formula, symmetry, case, method, specific surface energy [J m⁻²]
copper cadmium gallium sulfide CuCdGaS₃, "Cm, No. 8", "(010) facet, t_film = 3.8 Å", PET-OMat-S (machine-learned potential), 0.27